Simulation summary

Within DFT-PBEsol, SiO2 (silicon(IV) oxide) (Cc, monoclinic) (+3.6% shear, axes [100] and [010]) is found to have an electron effective mass of 0.56 electron masses. In experiments on SiO2 (amorphous), the electron mass is 0.5 m_e (film, tunnelling effective mass, thermally grown thin oxide, Fowler-Nordheim tunnelling).

Within rev-vdW-DF2, Al2NP (P-6m2, hexagonal) is found to have an electron effective mass of 0.16 electron masses.

Sc2GeSiO7 (Cm, monoclinic) was studied in DFT-PBEsol, where its electron effective mass equals 2.39 electron masses.

Within DFT-PBE, Rb2MoO4 (C2/m) (+3% uniaxial strain along [100]) (remark: doubtful) is found to have an electron effective mass of 2.02 electron masses.

RbSbO2 (C2/c, monoclinic) (lattice parameters set to CsSbO2 values) was studied in DFT-PBEsol, where its electron effective mass equals 0.86 electron masses.

Within vdW-DF-cx, Pb2GaSbO6 (P4/mmm, tetragonal) (remark: doubtful: the gap is so narrow that the bands may be inverted) is found to have an electron effective mass of 0.18 electron masses.

Within DFT-PBEsol, GeSn3Si2N8 (C2, monoclinic) (+0.75% (001) biaxial strain) is found to have an electron effective mass of 0.20 electron masses.

CuAu-ordered AlGaAs2 (P-4m2, tetragonal) was studied in DFT (LDA) (remark: doubtful), where its electron effective mass equals 0.14 electron masses.

Li2TaNbO6 (C2) was studied in WC, where its electron effective mass equals 1.68 electron masses.

Within DFT-PBE, Cs2CdPbBr6 (Fm-3m) (+1% biaxial strain in the (001) plane) is found to have an electron effective mass of 0.27 electron masses.

Within DFT-PBEsol, SnSi5C6 (Cm, monoclinic) (+1.2% (001) biaxial strain) is found to have an electron effective mass of 0.30 electron masses.

MgY2S4 (P-6m2, hexagonal) was studied in DFT (LDA), where its electron effective mass equals 0.72 electron masses.

Within GLLB-SC, Ga6NP5 (C222) (+2.4% biaxial strain in the (001) plane) is found to have an electron effective mass of 0.12 electron masses.

Within DFT-r2SCAN, vacancy-ordered double perovskite rubidium hexachlorostannate(IV) (Fm-3m, cubic) (-1.5% strain applied along the [110] axis) is found to have an electron effective mass of 0.52 electron masses.

Within DFT-PBE, In2ScAlO6 (Cm, monoclinic) (-1% strain applied along the [100] axis) is found to have an electron effective mass of 0.30 electron masses.

MgZnGe2O6 (Pmc21, orthorhombic) was studied in DFT-PBE, where its electron effective mass equals 0.27 electron masses.

AlB2N3 (Cm, monoclinic) (at p = 4 GPa) was studied in rev-vdW-DF2, where its electron effective mass equals 0.83 electron masses.

Within rev-vdW-DF2, SnGeSe2 (Pmc21, orthorhombic) (-2% strain applied along the [100] axis) is found to have an electron effective mass of 0.25 electron masses.

Pb3ZrTi2O9 (Pm) (+4.5% shear strain between [100] and [010]) was studied in DFT-PBEsol (remark: doubtful), where its electron effective mass equals 0.81 electron masses.

Ga4AlP2As3 (I-4m2) was studied in DFT-r2SCAN (remark: doubtful), where its electron effective mass equals 0.16 electron masses.

Within DFT-PBE, SnGeSi2O8 (Cmm2, orthorhombic) is found to have an electron effective mass of 0.29 electron masses.

Within r2SCAN+rVV10, LaScBi2O6 (R3, rhombohedral) is found to have an electron effective mass of 0.92 electron masses.

Within r2SCAN+D3(BJ)-ATM, CdSn2O3 (C2/m, monoclinic) is found to have an electron effective mass of 0.46 electron masses.

Within DFT-PBE, Ta3SbO10 (Amm2, orthorhombic) (remark: doubtful) is found to have an electron effective mass of 1.18 electron masses.